Simulation summary

## PdS2O5 (space group C2/c), +2.4% biaxial strain in the (010) plane
rev-vdW-DF2 results
maximum distance from S to its first-shell neighbors: 1.701 Å
strain perpendicular to the (010) plane: -2.702 %